DFT results

the aqueous cleavage of the Si-N bond of Si(NH2)2(OH)-NHSiH3 (a cluster model of silicon nitride) by water (helped by H2PO4⁻), 3 further explicit waters, etchant at 1 mol/L, associative path by ωB97M-V/SMD//B3LYP-D4 (remark: this method missed its lab check) => electronic energy of the sixth intermediate relative to the separated reactants (adduct) -85.8 kJ/mol, electronic energy of the seventh transition state relative to the separated reactants (H transfer) -65.4 kJ/mol, electronic energy of the seventh intermediate relative to the separated reactants (adduct) -92.9 kJ/mol, electronic energy of the eighth transition state relative to the separated reactants (Si-N breaks) -72.6 kJ/mol, electronic energy of the product complex relative to the separated reactants -134.3 kJ/mol
H2O2-mediated Ge–O bond scission in the GeO2 model cluster GeCl3-OGeH3 in water without cleavage of the etchant's O–O bond, extra explicit waters: 3, etchant: 1 M, mechanism: associative by ωB97M-V/SMD//B3LYP-D4 (remark: this method missed its lab check) => electronic energy of the sixth intermediate relative to the separated reactants (adduct) -39.3 kJ/mol, electronic energy of the seventh transition state relative to the separated reactants (Ge-O breaks) -8.3 kJ/mol, electronic energy of the product complex relative to the separated reactants -22.9 kJ/mol
H3PO4-assisted water attack on the H-rich nitride or polysilazane model cluster SiH(NH2)2-NHSiH3 in the aqueous phase with rupture of the Si–N bond, extra explicit waters: 3, etchant: 1 M, mechanism: associative by ωB97M-V/SMD//B3LYP-D4 (remark: this method missed its lab check) => electronic energy of the sixth intermediate relative to the separated reactants (adduct) -110.3 kJ/mol, electronic energy of the seventh transition state relative to the separated reactants (H transfer) -88.2 kJ/mol, electronic energy of the seventh intermediate relative to the separated reactants (adduct) -122.8 kJ/mol, electronic energy of the product complex relative to the separated reactants -175.4 kJ/mol